We ran ωB97M-V//r2SCAN+rVV10 on XeF2 bound to hydroxylated bixbyite-phase In2O3(111), areal density of bridging OH 3.4/nm² (coverage 0.56 per nm², reacted: split into Xe (unbound) and 2 × F (on In), 2 Xe-F bonds opened) (remark: not checked against measurements; other products may be lower) and found that its reactive chemisorption energy, gas-phase reference (negative = exothermic) is -1.32 eV.
We ran HSE06//r2SCAN+rVV10 on diamond(111), with one H on each top C atom, after replacing 1.1 H per nm² by F (0.88 nm² surface cell) (remark: r2SCAN+rVV10 missed its lab check on level shifts) and found that its highest occupied state of the slab's upper half relative to the vacuum level is -4.58 eV and its lowest empty level of the top half of the slab, measured from vacuum is -0.59 eV.
When hydrogenated amorphous silicon carbonitride (SiCN:H) with 21% H is calculated with DD-PBE0 on r2SCAN+rVV10 cells (remark: the glass is a bond-switching model), the theoretical HOMO-LUMO gap, band tails counted is 4.50 eV.
When Mg on Hf's site next to S on O's site in monoclinic HfO2 (space group P21/c) (in its lowest form at each charge) is calculated with DD-r2SCAN (remark: not checked against measurements), the relaxation volume in charge state 0 is 9.8 Å^3, the slope of the defect formation energy versus biaxial strain in the (001) plane (tensile positive) for charge state 0 is -160 meV/% and the strain coefficient of the formation energy for uniaxial stress along [100], tension positive, charge state q = 0 is -165 meV/%.
When RuCl2(CO)2* dissociation into RuCl2(CO)* and CO* on the Al/Ru-terminated RuAl(110) surface is calculated with r2SCAN+rVV10//rev-vdW-DF2 (remark: this method puts whole depositions too far uphill; the slab's lower magnetic state isn't used), the surface reaction energy ΔE, each adsorbate in its own cell is 0.15 eV.
We ran PBEsol on HSE06 geometries on Y on Al's site next to Zn on Al's site in wurtzite AlN (space group P63mc) (charge 0, spin 1/2, about Cs symmetry) and found that its total net spin on aluminum atoms is 0.02 electrons, its total net spin on nitrogen atoms is 0.90 electrons, its total net spin on yttrium atoms is 0.03 electrons and its total net spin on zinc atoms is 0.05 electrons.
When TaCl5 adsorbed on Al-terminated Al3Ta(110) precovered with 4.3 I per nm² (1.4 nm² cell) is calculated with rev-vdW-DF2 (remark: a rough estimate, and no saddle; the path's top lies elsewhere), the energy barrier for the molecule to penetrate the adlayer, relative to the gas phase is 0.21 eV.
We ran PBEsol on rescaled r2SCAN geometries on O_i in Si2Zr (space group Cmcm) (H2O/H2 atmosphere at 1 bar per gas, in the absence of compound formation) (remark: not checked against measurements) and found that its log₁₀ solubility of O (O/host atomic ratio) at 100 °C is -20.1, its log₁₀ solubility of O (O/host atomic ratio) at 400 °C is -12.1 and its log₁₀ solubility of O (O/host atomic ratio) at 800 °C is -8.3.
When the Va_O–Va_Y pair in C-type O3Y2 (defect charge -2, S = 1/2, Y position (6 × O, d_avg = 2.28 Å), ~C1 point symmetry) is calculated with HSE06, the total net spin on oxygen atoms is 0.29 electrons and the total net spin on yttrium atoms is 0.71 electrons.
When the band of the C-C stretch of CH bonded to two C and Ru (mixed with the bend of CH bonded to two C and Ru; C-C stretch of CH2 bonded to two C; the higher in wavenumber of 2 such; one mode per cell) at the reacting site before the step O-Ru(EtCp)* + N2H4 → O-Ru(NHNH2)* + EtCpH (earlier: Ru(EtCp)(dmpd) binds at O-H and loses dmpd as Hdmpd; dmpd = 2,4-dimethylpentadienyl) on hydroxylated α-cristobalite SiO2(101) (single silanols, 4.9 OH/nm²) (cell area 1.6 nm²) is calculated with rev-vdW-DF2 (remark: such values missed their lab check in r2SCAN+rVV10), the harmonic frequency ω is 1444 cm⁻¹.
We ran HSE06 on an extra F atom at the dangling bond of a C atom bound to three Si atoms in the vicinity of the Al2O3/4H-SiC(0001) interface (1.0 Å into the 4H-SiC from its (000-1) carbon-face interface with Al2O3 (interface 2)) (remark: one site in one model; a lower structure may be missing; the passivant doesn't stay bonded at the defect; the defect moves or rebonds away from this site; its depth differs with its charge; this method missed its lab check) and found that its thermodynamic charge-state transition energy (0/-1) measured from the valence band top of 4H-SiC is 0.95 eV.
We ran LAK + Landauer transport on Ni substituting for Cu at the (112)[1-10] symmetric tilt grain boundary in θ-CuAl2 (1.21 solute atoms per nm²) (remark: the same calculation in r2SCAN missed its lab check on pure metals' clean boundaries; may include another fault beside the boundary; a lower structure may exist; may not be converged) and found that its RA_doped − RA_clean is 0.018 fΩ m², its specific resistance is 0.631 fΩ m², its average electron reflection coefficient is 38.0 % and its Landauer conductance per unit area is 0.6032 ×10¹⁵ S/m².
When the Be_Ga–In_Ga pair in monoclinic Ga2O3 (charge 0, spin 1/2, on the Ga site with 4 O at a mean 1.84 Å and the Ga site with 6 O at a mean 2.00 Å, about C1 symmetry, nucleus: O with 3 Ga at 1.85 to 1.94 Å, 2.77 Å from the atom with the most spin) is calculated with HSE06, the a_iso(¹⁷O) is -3.54 MHz, the electron–nuclear dipolar coupling constant T for ¹⁷O (A∥ = A_iso + 2T) is -3.93 MHz, the ¹⁷O nuclear quadrupole coupling e²Qq/h is 6.91 MHz, the quadrupolar asymmetry parameter η_Q is 0.14, the net spin within the atom's Voronoi cell is 0.019 electrons and the l = 0 projected spin population in the atom's PAW sphere is 0.001 electrons.
When an O atom (neighbours Ga at 1.84 Å (which has 4 O), Ga at 1.85 Å (4 O), Ga at 1.92 Å (5 O); 2.44 Å from the defect) at interstitial H (charge 0; as unbonded H; nearest metals Zn at 2.4 Å, Ga at 2.6 Å, Ga at 2.7 Å, Ga at 2.7 Å and Ga at 2.8 Å) in amorphous Ga-Zn-O with Ga:Zn = 5:1 is calculated with r2SCAN (remark: a learned potential made the glass; this form is never the stable one in HSE06), the isotropic component of the ¹⁷O hyperfine tensor is -30.0 MHz, the principal value of A(¹⁷O) with the smallest magnitude is -23.7 MHz, the intermediate-magnitude ¹⁷O A-tensor principal component is -23.9 MHz and the largest-magnitude ¹⁷O A-tensor principal component is -42.3 MHz.
When the gas-phase ligand exchange HfHF3 + BH3 → HfH2F2 + BH2F is calculated with ωB97X-D3(BJ), the r(Hf–H) for the bond formed in the first product is 1.85 angstrom, the Mayer bond order of the new Hf-H bond in the first product is 0.97, the q_Hirshfeld(Hf) in product 1 is 0.87 e, the length of the newly formed B–F bond in the second product is 1.32 angstrom, the MBO(B–F) for the new bond in the second product is 1.21 and the Hirshfeld charge on B in the second product is 0.26 e.
We ran RPBE on rescaled r2SCAN geometries on a free-standing (0001) slab, 2.94 nm thick, of NTa2 (space group P-3m1) (18-atomic-layer slab, both surfaces Ta-terminated, unrelaxed spacing of 1.26 Å to the subsurface N layer, T = 300 K, transport along [1-100]) (remark: not checked against measurements) and found that its ballistic-limit G/W (chemical potential shift Δμ = -0.2 eV) is 21.5 G₀/nm, its ballistic-limit G/W (chemical potential shift Δμ = -0.1 eV) is 19.3 G₀/nm, its ballistic-limit G/W (chemical potential shift Δμ = +0.1 eV) is 21.0 G₀/nm and its ballistic-limit G/W (chemical potential shift Δμ = +0.2 eV) is 21.9 G₀/nm.
When an O atom (bonded to 1 In and 2 Ga; 3.69 Å from the defect) at an O vacancy (charge +2; the missing O was bonded to 4 Ga; nearest metals Ga at 2.1 Å, Ga at 2.3 Å, Ga at 2.4 Å, Ga at 2.7 Å and Ga at 3.1 Å) in amorphous In-Ga-O with In:Ga = 1:5 is calculated with LAK on r2SCAN geometries (remark: such values missed their lab check; a learned potential made the glass; includes a lasting rearrangement of the glass), the ¹⁷O quadrupolar coupling constant C_Q is 5.45 MHz.
We ran r2SCAN+rVV10 + harmonic transition-state theory on rescaled r2SCAN geometries and vibrations on C migration by the interstitial mechanism in TiAlN2 (space group I41/amd) (at rest C takes a site of N and pushes that atom out, in the fastest direction, within the (001) plane, under 1 bar each of CH4 and H2, as if the solution stayed dilute and no compound formed) (remark: not checked against measurements) and found that its log₁₀ of the permeability Φ (atoms m⁻¹ s⁻¹) at 100 °C is -75.0, its log₁₀ of the permeability Φ (atoms m⁻¹ s⁻¹) at 400 °C is -29.4 and its log₁₀ of the permeability Φ (atoms m⁻¹ s⁻¹) at 800 °C is -8.0.
We ran binary-encounter-Bethe (BEB) theory on G0W0 levels//ωB97X-D3(BJ) on gaseous Rh(N2) (name: (dinitrogen)rhodium) (remark: not checked against measurements) and found that its total electron-impact ionization cross section at 50 eV is 10.8 Å², its total electron-impact ionization cross section at 70 eV is 11.3 Å², its total electron-impact ionization cross section at 100 eV is 11.1 Å², its total electron-impact ionization cross section at 200 eV is 9.05 Å², its total electron-impact ionization cross section at 500 eV is 5.48 Å² and its total electron-impact ionization cross section at 1000 eV is 3.36 Å².
We ran r2SCAN-D4/SMD//B3LYP-D4 on the hydrolysis of the Ge-Ge bond in Ge(GeH3)(OH)F-GeH3 (a cluster model of germanium) in aqueous solution (neat H₂O, associative path, 3 added explicit H₂O) (remark: this method missed its lab check; the change with temperature is unreliable; ωB97M-V's barriers for Ge and SiGe are far above those from measured etch rates) and found that its decadic logarithm of the Eyring–Polanyi rate per bond in s⁻¹ at 80 °C in neat water is -7.4 and its decadic logarithm of the Eyring–Polanyi rate per bond in s⁻¹ at 160 °C in neat water is -5.3.
We ran r2SCAN on the Fe_Ga–Va_N pair in GaN (charge-state-specific ground-state geometry) (remark: not checked against measurements) and found that its relaxation volume (charge state -1, electron reservoir at the VBM) is -5.5 Å^3, its defect relaxation volume in charge state -1 at E_F = E_CBM is -11.2 Å^3, its change in formation energy per unit tensile biaxial strain in the (001) plane for charge state -1 with the Fermi level at the valence band maximum is 16 meV/% and its dE_f/dε (uniaxial stress ∥ [100], tensile ε > 0, q = -1, E_F = E_VBM) is 5 meV/%.
We ran r2SCAN on P on Ge's site next to Sb on Ge's site in diamond-cubic Ge (space group Fd-3m) (in its lowest form at each charge) and found that its P_min (q = 0), lowest principal value of the elastic dipole tensor P_ij (P > 0 for expansion) is 1.5 eV, its second-largest principal component of the elastic dipole tensor for charge state 0 (positive if the defect expands the lattice) is 1.5 eV and its largest principal value of the elastic dipole tensor in charge state 0 (positive for lattice expansion) is 9.9 eV.
We ran RPBE//rev-vdW-DF2 on the reaction CH3C(O)O* + O* → CH2C(O)O* + OH* on Pt(111) and found that its activation energy E_a (reference: reactants adsorbed separately) is 2.04 eV.
We ran r2SCAN+rVV10 on r2SCAN geometries on (111) cleavage with Ti replacing Co atoms at the fracture plane in CoSi2 (space group Fm-3m) (fluorite (C1) structure, 2.05 Ti atoms/nm², i.e. 1 per 4 primitive cells of the cleavage plane, no net charge in the cell, fracture between atomic planes separated by 1.53 Å, both surfaces terminated by Si) (remark: not checked against measurements) and found that its change in relaxed work of separation per Ti atom (bulk-to-surface segregation energy, negative if embrittling) is -1.23 eV, its change in relaxed work of separation ΔW_sep/W_sep,0 relative to the pure crystal is -10.5 % and its relaxed W_sep (total for the two surfaces) is 3.44 J m⁻².